Computed values

When Mg₇Zr (P6̄m2, No. 187) is calculated with DFT-r2SCAN, the absorption of a small sphere in water (400 to 700 nm) is 15 μm²/μm³ and the absorption of a small sphere in water (700 to 1350 nm) is 4.0 μm²/μm³.